{"formula": "reduced-density amorphous InGaZnO4 (ρ = 4.75 g cm⁻³)", "case": "H atom (neighbours Zn at 1.65 Å (which has 3 O), In at 2.08 Å (5 O); nearest O at 2.48 and 2.62 Å) at interstitial H (charge 0; as H on metal; nearest metals Zn at 1.6 Å, In at 2.1 Å, Zn at 3.2 Å, In at 3.5 Å and Ga at 3.6 Å)", "xc": "HSE06 on r2SCAN geometries", "remark": "a learned potential made the glass; the structure isn't a minimum in HSE06; this form is never the stable one in HSE06", "¹H a_iso [MHz]": 675, "¹H hyperfine coupling tensor principal component (smallest in magnitude) [MHz]": 672, "second-strongest principal hyperfine coupling to the hydrogen-1 nucleus [MHz]": 675, "¹H HFCC (largest-magnitude principal component) [MHz]": 677}